Calculated properties

[PBEsol on HSE06 bands + SOC] trigonal MgO2Zn (P3m1), +1% isotropic strain within the (0001) plane: orientation-averaged electron mobility at 300 K = 172.2 cm²/(V s), average electron mobility in the strained plane at 300 K = 200.2 cm²/(V s), cross-plane electron mobility (normal to the strained plane, 300 K) = 116.3 cm²/(V s)
[PBEsol on HSE06 bands + SOC] InN, uniaxial strain ε = +3% along [1-100]: orientation-averaged electron mobility at 300 K = 6166 cm²/(V s), electron mobility μ_e in the loading direction at T = 300 K = 6094 cm²/(V s), average electron mobility perpendicular to the stress at 300 K = 6202 cm²/(V s), μ_h (300 K, directional average) = 94.87 cm²/(V s), hole mobility along the stress direction at 300 K = 44.60 cm²/(V s), average hole mobility perpendicular to the stress at 300 K = 120.0 cm²/(V s); vs observed: unstrained InN (wurtzite, P63mc): electron mobility = 3200 cm²/(V s), hole mobility = 30 cm²/(V s) (300 K)
[PBEsol on HSE06 bands + SOC] monoclinic In2N4ScY (P2/m), +2.4% isotropic strain within the (001) plane (remark: doubtful): orientation-averaged electron mobility at 300 K = 646.4 cm²/(V s), average electron mobility in the strained plane at 300 K = 659.4 cm²/(V s), cross-plane electron mobility (normal to the strained plane, 300 K) = 620.5 cm²/(V s), μ_h (300 K, directional average) = 86.38 cm²/(V s), average hole mobility in the strained plane at 300 K = 66.40 cm²/(V s), 300 K hole mobility in the direction normal to the strained plane = 126.3 cm²/(V s)
[PBEsol on HSE06 bands + SOC] tetragonal GeS2 (I-42d): orientation-averaged electron mobility at 300 K = 15.87 cm²/(V s), basal-plane electron mobility at 300 K = 13.36 cm²/(V s), mobility of electrons parallel to the c axis at T = 300 K = 20.90 cm²/(V s), μ_h (300 K, directional average) = 31.56 cm²/(V s), in-plane (ab) hole mobility at 300 K = 27.04 cm²/(V s), hole mobility along the c axis at 300 K = 40.59 cm²/(V s)
[PBEsol on HSE06 bands + SOC] GaAl2P2Sb (Imm2): orientation-averaged electron mobility at 300 K = 1211 cm²/(V s), μ_h (300 K, directional average) = 671.3 cm²/(V s)
[PBEsol on HSE06 bands + SOC] Sr2SeTe (R-3m): orientation-averaged electron mobility at 300 K = 56.62 cm²/(V s), basal-plane electron mobility at 300 K = 56.70 cm²/(V s), mobility of electrons parallel to the c axis at T = 300 K = 56.48 cm²/(V s), μ_h (300 K, directional average) = 39.36 cm²/(V s), in-plane (ab) hole mobility at 300 K = 46.86 cm²/(V s), hole mobility along the c axis at 300 K = 24.37 cm²/(V s)
[PBEsol on HSE06 bands + SOC] cubic AgLiTe (F-43m): orientation-averaged electron mobility at 300 K = 524.5 cm²/(V s), μ_h (300 K, directional average) = 105.9 cm²/(V s)
[PBEsol on HSE06 bands + SOC] rhombohedral Al2AsSb (R3m), uniaxial strain ε = +3% along [0001]: orientation-averaged electron mobility at 300 K = 3343 cm²/(V s), electron mobility μ_e in the loading direction at T = 300 K = 3202 cm²/(V s), average electron mobility perpendicular to the stress at 300 K = 3413 cm²/(V s), μ_h (300 K, directional average) = 610.7 cm²/(V s), hole mobility along the stress direction at 300 K = 108.7 cm²/(V s), average hole mobility perpendicular to the stress at 300 K = 861.6 cm²/(V s)